C19H31ClN2O (P1) | r2SCAN+rVV10 | conduction-band effective mass along the [111] axis 7.4 m0 | effective electron mass at 12° to the [11̄0] direction 21 m0 | effective electron mass at 14° to the [111̄] direction 45 m0